First-principles data

At the PBE+D3(BJ) level, a free-standing 2D crystal of In3Se2S (Cm, No. 8) (number of layers: 2) shows a cleavage energy of 0.3 J/m².
According to PBE, ordered In0.75Ga0.25P (P1, No. 1) has a lattice constant a of 4.122 Å, a lattice constant b of 7.150 Å, a lattice constant c of 7.932 Å, a density of 4.469 g/cm³, a mean distance to the nearest neighbour of 2.485 Å and a mean distance from Ga to its 4 nearest neighbours of 2.442 Å.
At the r²SCAN+rVV10 level, CdBiS2Br (C2/m, No. 12) (remark: doubtful: it includes the strain energy of another functional's geometry) shows a formation energy of -0.8 eV per atom.
At the PBE level, Ga2AlP3 (P3m1, No. 156) shows a calculated widest gap near the Fermi level of 1.679 eV and a calculated gap between filled and empty levels of 1.679 eV.
According to PBEsol, Bi_Nb in a sheet of NbSSe (Bi doping level: 14.3%) (remark: doubtful) has a work function of 5.8 eV.
According to RPBE, ordered Mg2TiSi0.5Ge0.5O6 (R3, No. 146) (remark: doubtful: it includes the strain energy of another functional's geometry) has an energy of mixing from Mg2TiGeO6 and Mg2TiSiO6 in the R3 structure of 4.076 meV/atom.
At the PBEsol level, SrNiO2 (001) (Cmcm, No. 63) (t_film = 7.4 Å) shows a surface energy of 1.0 J/m².
According to r2SCAN, Sb_Si (site 3 of 3) in Ti3Ta2Si3 (Ama2, No. 40) (on 1 of 12 sublattice sites) has a lattice constant a of 5.196 Å, a lattice constant b of 7.559 Å, a lattice constant c of 12.97 Å, a mean distance from the doped site to its 11 nearest neighbours of 2.847 Å and a change in volume per atom of 1.869 %.
According to PBE, In2Ga3AlN6 (Pm, No. 6) has a volume of 13 Å³ per atom.
At the MACE-MPA-0 (machine-learned potential) level, Sb_Ge (site 1 of 2) in ScGe2NbO8 (I-4, No. 82) (on 1 of 4 sublattice sites) shows a substitution energy of 1.0 eV.
At the PBE level, V_Si (q = 0) (next to 5 Si, 3 Ti and 2 W) in TiWSi4 (F222, No. 22) (periodic cell with 36 atoms) shows a density of states within about 0.4 eV of the Fermi level of 0.343 states/eV per atom.
At the PET-OMat-S (machine-learned potential) level, the (0001) surface of corundum-type In2O3 (R-3c) (9.7 Å film) shows a surface energy of 1.0 J/m².
At the LDA level, Ta_Sc in MgCu2-type ScNi2 (on 1 of 8 sublattice sites) shows a density of states within about 0.4 eV of the Fermi level of 0.869 states/eV per atom.
At the PET-OMat-S (machine-learned potential) level, ordered Zn0.25Cd0.75S0.5Se0.5 (Fmm2, No. 42) shows an energy of mixing from Cd2SSe and Zn2SSe in the P-4m2 structure of 5.725 meV/atom.
At the LDA level, LaNdH6 (R-3m, No. 166) shows a density of states within about 0.4 eV of the Fermi level of 0.828 states/eV per atom, a spin polarisation near the Fermi level of 97.24 % and a largest spin moment on one atom of 2.946 μB.
According to r2SCAN, GaBP2 (11-20) (R3m, No. 160) (t_film = 3.5 Å) has a mean distance to the nearest neighbour of 1.975 Å, a distance between the film's outermost nuclei of 2.478 Å and a shortest distance between two atoms of 1.855 Å.
According to PBE, TiCrN2 (110) (P4/mmm, No. 123) (t_film = 6.2 Å) has a density of states within about 0.2 eV of the Fermi level of 0.320 states/eV per atom, a spin polarisation near the Fermi level of 23.65 % and a largest spin moment on one atom of 3.083 μB.
At the PBE+D3(BJ) level, Cd substituting for Ga (site 3 of 4) in Ga4Te3Se (P3m1) (6.25% Cd) (remark: doubtful: the moment doesn't fit the electron count, so bands are partly filled on this k-mesh) shows a calculated gap between filled and empty levels of 0.000 eV.
According to PBE, FeB-type ZrGe (010) (t_film = 7.9 Å) has a work function of 3.5 eV.
At the LDA level, NbWMo (010) (Fmm2, No. 42) (t_film = 6.7 Å) shows a density of states within about 0.2 eV of the Fermi level of 1.031 states/eV per atom.
According to PBEsol, TiNbMo2 (Imm2, No. 44) has a density of states within about 0.2 eV of the Fermi level of 0.883 states/eV per atom and a mean Fermi velocity of 4.158 10⁵ m/s.
According to HSE06@PBE, Ge_Si (site 5 of 5) in ordered Si0.5Sn0.5 (Cm, No. 8) (on 1 of 15 sublattice sites) has a calculated widest gap near the Fermi level of 0.911 eV and a calculated gap between filled and empty levels of 0.911 eV.
At the PET-OMAD-S (machine-learned potential) level, Sc2GaN3 (Cmc21) shows a volume of 12 Å³ per atom.
At the r²SCAN+D3(BJ) level, ordered InSe0.5S0.5 (P6_3mc, No. 186) shows a calculated smallest direct gap of 0.963 eV.
At the PBE level, a sheet of SiAs shows an ionization energy of 5.4 eV.
At the PET-OMat-S (machine-learned potential) level, N_C (site 2 of 3) in ZrTa4C5 (R-3m, No. 166) (on 1 of 20 sublattice sites) shows a substitution energy of -1.3 eV.
According to r²SCAN+rVV10, Ti3MoW2Se12 (P-62m, No. 189) has a volume of 21 Å³ per atom.
At the PBE level, Zr3STe5 (P3m1, No. 156) shows a density of states within about 0.4 eV of the Fermi level of 0.308 states/eV per atom.
At the PBE level, V_W (q = 0) in K2WO4 (C2/m, No. 12) (28-atom simulation cell, with respect to the elemental phases) (remark: doubtful: it includes the strain energy of another functional's geometry) shows a formation energy of 16.1 eV.
At the r2SCAN level, ordered TaAs0.5P0.5 (010) (Imm2, No. 44) (t_film = 5.0 Å) (remark: doubtful: it includes the strain energy of another functional's geometry) shows a surface energy of 2.8 J/m².
According to PBE, Al_Co in CoPtSi4 (R-3m, No. 166) (on 1 of 4 sublattice sites) has a lattice constant a of 3.998 Å, a lattice constant c of 19.70 Å, a mean distance from the doped site to its 8 nearest neighbours of 2.564 Å and a change in volume per atom of 4.515 %.
According to PET-OMAD-S (machine-learned potential), the (110) surface of Nb2CN (P4/mmm) (6.6 Å film) has a surface energy of 1.2 J/m².